SrCaN4 [C2] by DFT (r2SCAN) => heat of formation -0.62 eV atom⁻¹
HgCdSe$_{2}$ [P3m1] by HSE06 + spin-orbit coupling => effective mass of electrons 0.06 m₀
C$_{15}$H$_{18}$O$_{5}$ [P2$_{1}$] by r²SCAN+rVV10 shifted to the HSE06 gap => E$_{onset}$ (direct absorption, α = 1/μm) 3.70 eV, computed onset energy in excess of the band gap E$_{g}$ 0.02 eV, E$_{onset}$ (direct absorption, α = 10/μm) 3.70 eV, absorption coefficient at 589 nm from direct transitions 0.00 per μm, ideal solar cell efficiency η (thickness L = 0.5 μm, direct absorption) 0.6 %
La3Au4In2 [C2/m] by DFT (r2SCAN) => optical dielectric constant (real part, 633 nm) -5.6, imaginary part of the dielectric constant at a wavelength of 633 nm 15